Simulation summary

r²SCAN predicts that a Ga atom (bonded to 4 O; 3.36 Å from the defect) at an O vacancy (charge 0; the missing O was bonded to 2 In and 2 Ga; nearest metals Ga at 1.8 Å, In at 1.9 Å, Ga at 2.4 Å, In at 2.6 Å and Ga at 3.4 Å) in low-density amorphous InGaZnO4 (5.53 g/cm³) (remark: such values missed their lab check; a learned potential made the glass) has a ⁷¹Ga quadrupole coupling C_Q (eQV_zz/h) of -19.2 MHz and an electric field gradient asymmetry parameter of 0.26.
r²SCAN gives a Ga atom (bonded to 5 O; 3.78 Å from the defect) at an O vacancy (charge +2; the missing O was bonded to 2 In and 1 Ga; nearest metals Ga at 2.6 Å, In at 2.6 Å, In at 2.8 Å, In at 3.2 Å and In at 3.4 Å) in amorphous In-Ga-O with In:Ga = 2:1 (remark: such values missed their lab check; a learned potential made the glass; includes a lasting rearrangement of the glass) a ⁷¹Ga quadrupole coupling C_Q (eQV_zz/h) of 20.8 MHz and an electric field gradient asymmetry parameter of 0.33.
LAK on r2SCAN geometries predicts that a Ga atom (bonded to 4 O at 1.81 to 1.91 Å) in amorphous In-Ga-O with In:Ga = 1:5 (quenched, defect-free, sample ID 8) (remark: such values missed their lab check; a learned potential made the glass) has a ⁷¹Ga quadrupole coupling C_Q (eQV_zz/h) of -15.2 MHz.
LAK on r2SCAN geometries gives a Ga atom (bonded to 4 O; 3.84 Å from the defect) at an O vacancy (charge 0; the missing O was bonded to 1 In and 3 Ga; nearest metals Ga at 1.5 Å, Ga at 2.0 Å, Ga at 2.4 Å, In at 2.5 Å and Ga at 3.2 Å) in amorphous oxide with a metal composition of In:Ga:Zn = 1:4:1 (remark: such values missed their lab check; a learned potential made the glass) a ⁷¹Ga quadrupole coupling C_Q (eQV_zz/h) of 13.9 MHz.